Calculated properties

Task: estimate the HSE06 result for CGeSi3 (space group R3m) (remark: doubtful: it includes the strain energy of another functional's geometry).
Answer: heat of formation 0.4 eV per atom

Task: estimate the BEEF-vdW result for MgZn3S3Se (space group Cm).
Answer: heat of formation -1.0 eV per atom

Task: estimate the rVV10 result for HfZrSnS6 (space group Cm).
Answer: calculated bandgap 0.5 eV

Task: estimate the r2SCAN result for Pb3Zn2S4Te (space group R3m) (remark: without LO-TO splitting).
Answer: maximum zone-center phonon frequency (no LO-TO splitting) 306 cm^-1